Computed values

At the HSE06 level, nitrogen incorporated on the oxygen sublattice neighboring aluminum incorporated on the lanthanum sublattice (N_O–Al_La) in A-type lanthanum sesquioxide (charge +2, spin 1/2, on the O site with 4 La at a mean 2.39 Å, about C1 symmetry, nucleus: La with 7 O at 2.33 to 2.82 Å and 1 N at 2.88 Å, 2.88 Å from the atom with the most spin) (remark: the isotropic part lacks core polarization) shows an isotropic part of the ¹³⁹La hyperfine tensor of -17.1 MHz and a ¹³⁹La dipolar hyperfine term A_dip (A∥ = A_iso + 2A_dip) of 4.26 MHz.
According to HSE06, La on Hf's site next to a vacancy of O in HfO2 in Pca21 (charge 0, spin 1/2, on the O site with 3 Hf at a mean 2.10 Å, about C1 symmetry, nucleus: La with 7 O at 2.30 to 2.82 Å, part of the defect, 3.68 Å from the atom with the most spin) (remark: hardly checked against measurements for such a metal; the electron may be partly the host's own; the isotropic part lacks core polarization) has an isotropic part of the ¹³⁹La hyperfine tensor of 404 MHz and a ¹³⁹La dipolar hyperfine term A_dip (A∥ = A_iso + 2A_dip) of 45.4 MHz.